DFT results

We ran r²SCAN on HSE06 geometries on Zn on Ga's site in InGaZnO4 (P2/m) (Ga and Zn ordered in rows, charge 0, spin 1/2, about Cs symmetry, nucleus: In with 6 O at 2.15 to 2.25 Å, 3.15 Å from the atom with the most spin) and found that its C_Q(¹¹⁵In) is 184 MHz and its atomic spin population (Voronoi partitioning) is -0.002 electrons.
When a defect pair of a vacant O site and a Mg-for-In substitution in bixbyite indium oxide (Ia-3) (charge +2, spin 1/2, on the In site with 6 O at a mean 2.19 Å, about C1 symmetry, nucleus: In with 6 O at 2.15 to 2.26 Å, 2.26 Å from the atom with the most spin) is calculated with PBEsol on HSE06 geometries, the C_Q(¹¹⁵In) is 135 MHz and the atomic spin population (Voronoi partitioning) is -0.003 electrons.